DFT results

formula  method  remark  relative energy of substitutional Ta, referenced to the most stable Ta state there [eV]  energy of the Ta_Ru–V_Ru pair relative to the most stable Ta state there [eV]  energy of interstitial or interstitialcy Ta above the most favourable Ta configuration there [eV]
Ta diffusion along the (11-23)[1-100] symmetric tilt grain boundary in hcp Ru  r²SCAN  this method missed its lab check  0.00  1.56  1.67